Calculated properties

Within PET-OMAD-S (machine-learned potential), Ag<sub>2</sub>CuSn (#11) (remark: without LO-TO splitting) is found to have a top zone-centre optical mode of 182 1/cm.
Within LAK, Co3Ir3MoTi (P-4m2, No. 115) is found to have a cell volume per atom of 13.3 A^3/atom.